* tetragonal Rh₃NiZn₄ intermetallic in No. 123: PBEsol N(E) within ~0.4 eV of E_F 0.643 states/eV per atom
* monoclinic calcium zinc germanide (CaZn₃Ge₂) in No. 12, (100) surface, film 21.5 angstroms in thickness: PBEsol electron work function 4.15 eV
* Li2CaZrAs4 in P4mm: PET-OMAD-S (machine-learned potential) bulk modulus 65 GPa
* monoclinic Ca₂Pt₂Sn intermetallic in No. 12: r2SCAN N(E) within ~0.4 eV of E_F 0.435 states/eV per atom